Simulation summary

CdSe (P6_3mc, #186) (T = 300 K) was studied in r2SCAN+rVV10, where its lattice thermal conductivity equals 5.1 W/(m K), its isotopically pure lattice thermal conductivity equals 5.3 W/(m K), its lattice thermal conductivity in 100 nm grains equals 2.7 W/(m K), its lattice thermal diffusivity equals 3.6 mm²/s, its isochoric heat capacity equals 1.41 MJ/(m³ K) and its heat capacity weighted anharmonic linewidth percent of frequency equals 2.6. As measured, CdSe (hexagonal, P63mc) has a thermal conductivity of 0.09 W/(cm K), or 9 W/(m K).